First-principles data

W2C in P-31m, +0.8% uniaxial strain along [0001] / TASK / density of states within about 0.2 eV of the Fermi energy 0.526 states/eV per atom
Zr2V2C3N in R-3m / SCAN+rVV10 / density of states within about 0.2 eV of the Fermi energy 0.510 states/eV per atom
CoPd2Zn in P4mm, +1.5% biaxial strain in the (001) plane / LDA / density of states within about 0.2 eV of the Fermi energy 0.853 states/eV per atom / mean Fermi velocity ⟨vF⟩ 2.870 10⁵ m/s / spin polarization ratio near the Fermi energy -58.00 % / max. atomic spin moment ms 1.506 μ_B / magnetocrystalline anisotropy energy E_MCA (positive favors an easy axis) 0.108 meV per atom / Ku 1.349 MJ/m³
Fe3Cd in #223 / r2SCAN / density of states within about 0.2 eV of the Fermi energy 0.889 states/eV per atom / spin polarization ratio near the Fermi energy -64.70 % / max. atomic spin moment ms 2.889 μ_B
PtCo3Ni in R3m, -1.5% uniaxial strain along [010] / HSEsol / density of states within about 0.2 eV of the Fermi energy 0.370 states/eV per atom / spin polarization ratio near the Fermi energy -34.81 % / max. atomic spin moment ms 2.252 μ_B / strain energy per atom -28.46 meV per atom / uniaxial stress (tension positive) -3.667 GPa
Sn3Cd2SeTe4 in #160 / PBEsol / density of states within about 0.2 eV of the Fermi energy 0.104 states/eV per atom
LaZn2GaAl in #44, at 8 GPa / mBEEF / density of states within about 0.2 eV of the Fermi energy 0.274 states/eV per atom
Pt2AgNiSi4 in Pm, +1.5% biaxial strain in the (001) plane / PBEsol / density of states within about 0.2 eV of the Fermi energy 0.328 states/eV per atom / strain energy per atom 4.002 meV per atom / mean in-plane normal stress in the tension-positive convention 2.939 GPa